- BaAg2O2 [I41/amd]: DD-r²SCANH with spin-orbit coupling calculated E$_{g}$ 3.47 eV
- CuCdGaS$_{3}$ [P$\bar{4}$, tetragonal]: HSE06 calculated E$_{g}$ 1.87 eV
- scheelite-type europium(II) molybdate: HSE06 calculated E$_{g}$ 0.89 eV
- TaIr5Al4 [P4/mmm]: r²SCAN+rVV10 calculated E$_{g}$ 0.00 eV